| formula | symmetry | case | theory | remark | result |
|---|---|---|---|---|---|
| TaSnSe2 | P-6m2 | uniaxial strain ∥ [1-100]: -0.75% | hybrid DFT (HSE06) | - | lowest optical phonon at the zone centre (negative if imaginary) 32.12 cm⁻¹ |
| Ni3Sn | P63/mmc | under biaxial strain of -0.8% in the (0001) plane | DFT (r2SCAN) | - | lowest optical phonon at the zone centre (negative if imaginary) 106.2 cm⁻¹ |
| KIn3As2Te2 | P-4m2 | - | PET-OMat-S (machine-learned potential) | without LO-TO splitting | highest zone-center phonon 203 cm⁻¹ |
| AlCo3Ge2 | P6/mmm | - | MACE-MPA-0 (machine-learned potential) | without LO-TO splitting | highest zone-center phonon 333 cm⁻¹ |
| IrGe | P213 | - | WC | - | density of states within about 0.2 eV of the Fermi level 0.188 states/eV per atom |
| CsRbKSb | F-43m | - | DFT (r2SCAN) | without LO-TO splitting | highest zone-center phonon 98 cm⁻¹ |
| SrCa2Ag | P4mm | - | DFT (r2SCAN) | - | density 3.145 g/cm³; mean distance to the nearest neighbour 3.410 Å; lattice constant a 3.856 Å; lattice constant c 9.789 Å; mean distance from the Ag site to its 8 nearest neighbours 3.294 Å |
| Ag2AsS3 | Imm2 | -4.5% biaxial strain in the (100) plane, other dimensions held | PET-OMat-S (machine-learned potential) | - | lowest optical phonon at the zone centre (negative if imaginary) 41.02 cm⁻¹ |
| TiSiO4 | Cmmm | - | DFT (PBEsol) | - | formation energy -2.92 eV per atom |
| hexagonal molybdenum phosphide | - | under biaxial strain of -3% in the (11-20) plane | HSE03 | - | density of states within about 0.2 eV of the Fermi level 0.329 states/eV per atom; mean Fermi velocity 7.104 10⁵ m/s; energy relative to the unstrained cell 43.40 meV/atom; mean in-plane stress, positive in tension -16.53 GPa |
| Nb4Mo3Ni | Pmmm | - | hybrid DFT (HSE06) | - | volume 16.0 Å³ per atom |
| ordered Ge0.8Si0.2 | I4/mmm | - | hybrid DFT (HSE06) | - | density of states within about 0.2 eV of the Fermi level 0.300 states/eV per atom |